DFT results

According to LDA+U, Sr2CoZnO2Se2 in P3m1 (remark: not the ground state) has a maximum site-projected spin moment of 2.457 Bohr magnetons.
According to MACE-MPA-0 (machine-learned potential), Ga3In2N3As2 in R3m (remark: without LO-TO splitting) has a highest optical phonon frequency at Γ of 581 1/cm.
At the MACE-MPA-0 (machine-learned potential) level, FeAgI4 in I-4 (remark: not the ground state) shows a formation energy from the elements of -0.39 eV/atom.
According to r2SCAN meta-GGA, AuAgCa2P2 in C2/m has a mass density of 5.944 g/cm³, a mean NN distance of 2.693 Å, an a-axis lattice constant of 17.33 Å, a lattice constant b of 4.295 Å, a c lattice constant of 7.422 Å and an angle between the a and c axes of the conventional cell of 115.3 deg.
According to OFR2, Hf3CuN4 in Pm-3m has a mean atomic volume of 11.0 Å³/atom.
At the PET-OMat-S (machine-learned potential) level, ordered Sr0.5Ca0.5O2 in C2 shows a mean atomic volume of 14.4 Å³/atom.
At the DFT (PBEsol) level, AlGaLu3N5 in I4mm (lattice parameters set to Sc3GaAlN5 values) shows a N(E) within ~0.2 eV of EF of 0.014 states/eV per atom.
According to MACE-MPA-0 (machine-learned potential), CuCrTe4 in P2/m (biaxial ε∥ = +1.5%, (100) plane) has a mean atomic volume of 27.3 Å³/atom.
According to vdW-DF-C09, SnCo2Ge2 in P-3m1 has a mean atomic volume of 15.5 Å³/atom.
According to DFT-LDA, ZnPbSSe in P6_3mc (remark: doubtful: it includes the strain energy of another functional's geometry) has a formation energy from the elements of -0.53 eV/atom.
At the r2SCAN meta-GGA level, AlYLi2O4 in I-42m shows a directional harmonic mean hole mass ⟨1/mh*⟩⁻¹ of 2.201 mₑ.
At the DFT (PBEsol) level, Sn2Sc6O in P-3m1 shows a room-temperature resistivity of 63.5 μΩ cm.
According to r2SCAN meta-GGA, ZnRhMg4 in P4/mmm has a formation energy from the elements of -0.24 eV/atom.
According to DFT (PBEsol), Al4IrCuTa4 in Amm2 has a formation energy from the elements of -0.31 eV/atom.
At the MACE-MPA-0 (machine-learned potential) level, KLi4CuO2Se in P4/mmm shows a formation energy from the elements of -1.26 eV/atom.
At the mBEEF level, InGaAl2Sb2As2 in Cm shows a mean atomic volume of 27.4 Å³/atom.